Computed values

Compound	System	Functional	Remark	Proposed-path E_max relative to infinitely separated product adsorbates [eV]
elementary step Si3H8* → SiH3SiH2SiH2* + H* on the Si termination of NbSi2(10-12) at 9.1 nm⁻² Cl precoverage	supercell area of 1.53 nm²	rev-vdW-DF2	this method missed its lab check on clean surfaces' barriers; the surface itself rearranges; the layer rearranges into a lower form than its reference; the layer rearranges into a higher form than its reference, and a lower one may exist; the layer has a lower arrangement that the search missed; the search may have missed a lower arrangement of the layer; may include a further rebuilding of the surface; the barrier may be far too high, as the top wasn't joined to the reactant; getting through the layer probably has a higher barrier; no saddle, as the path falls straight to the products; further bonds break past the saddle	1.38